1. CuAl2 (I4/mcm), V_Al–I complex, 4 Cu and 11 Al around the I atom, energy to form the vacancy counted, I2 gas as the I source, removed Al placed in a pure Al reservoir: r2SCAN+rVV10 on rescaled r2SCAN geometries (remark: not checked against measurements) solution energy E_sol excluding zero-point energy 2.55 eV, dissolution energy with r2SCAN zero-point correction 2.56 eV
2. the product complex of the gas-phase silylation Ta(N(CH3)2)5 + SiH4 → Ta(N(CH3)2)4(SiH3) + HN(CH3)2, singlet: PBE0-D3(BJ)//ωB97X-D3(BJ) (remark: not checked against measurements) relative enthalpy at 298 K (vs. separated reactants) 13.0 kJ mol⁻¹
3. e + SiCl2(SH) → SH + SiCl2+ + 2e (dissociative ionization, gas phase): B2GP-PLYP-D3(BJ)//ωB97X-D3(BJ) (remark: not checked against measurements) thermochemical reaction threshold ΔE(0 K) 11.53 eV
4. Nb at the Σ13 (510)[001] symmetric tilt grain boundary in bcc Mo, one solute atom per 0.76 nm²: GGA-PBEsol (remark: the same calculation in r2SCAN missed its lab check) E_seg,min (from a bulk Mo substitutional site, negative if bound) -0.42 eV
5. amorphous oxide with a metal composition of In:Ga:Zn = 1:1:4, Zn atom (neighbours O at 1.92, 1.95, 1.99 and 2.12 Å; nearest metal Ga at 2.87 Å; 2.28 Å from the defect) at an O vacancy holding one H (charge 0; as H on metal; the missing O was bonded to 4 Zn; nearest metals Zn at 1.5 Å, Zn at 2.3 Å, Zn at 2.9 Å, Zn at 3.1 Å and Zn at 3.2 Å): HSE06 on r2SCAN geometries (remark: a learned potential made the glass; it may ionize in a larger cell; this form is never the stable one in HSE06) s-orbital spin population in the atom's PAW sphere 0.004 electrons, p component of the local spin magnetization in the PAW sphere 0.005 electrons, d-orbital spin population in the atom's PAW sphere 0.006 electrons
6. amorphous Ga-Zn-O with Ga:Zn = 5:1, Ga atom (bonded to 5 O; 3.81 Å from the defect) at an O vacancy (charge +2; the missing O was bonded to 2 Ga and 2 Zn; nearest metals Ga at 2.2 Å, Ga at 2.4 Å, Zn at 2.5 Å, Zn at 2.7 Å and Ga at 3.0 Å): r²SCAN (remark: not checked against measurements; a learned potential made the glass; includes a lasting rearrangement of the glass; without the cell's charged background, about 0.2 eV higher per unit of positive charge; with the core hole its sign may differ) initial-state contribution to the Ga 1s binding energy shift from the average over Ga atoms in the defect-free film 0.28 eV, initial-state Ga 1s core-level binding energy shift relative to the same atom in the defect-free structure 0.33 eV
7. amorphous ZrF4 (a-ZrF4), reaction Zr* + F* + HCl(g) → ZrCl* + HF(g) at a top Zr atom (originally bonded to 6 F), 1.39 nm² slab cell: rev-vdW-DF2//r2SCAN+rVV10 (remark: not checked against measurements; one site of one small amorphous model) reaction energy of the ligand uptake step 0.28 eV
8. bulk ZnO (P63mc) in which fluorine occupies 2.78% of the oxygen positions (impurity density 1.2×10²¹ cm⁻³), periodically doped with neutral impurities, r2SCAN cell parameters from before doping, excluding SOC: HSE06 on r2SCAN geometries (remark: not checked against measurements) penetration of the Fermi level into the conduction band 1.196 eV